{"formula": "Ge", "case": "N_{Ge}–In_{Ge}, at the measured lattice, charge -1, spin 1/2, about C3v symmetry, nucleus: Ge with 4 Ge at 2.45 to 2.46 Å, 8.27 Å from the atom with the most spin, mean of 6 alike", "xc": "PBEsol on HSE06 geometries", "remark": "the cell is far too small for this state; sensitive to the k-mesh; the isotropic part lacks core polarization", "⁷³Ge isotropic HF parameter a [MHz]": -13.8, "⁷³Ge anisotropic hf coupling A_aniso (A∥ = A_iso + 2A_aniso) [MHz]": -0.24}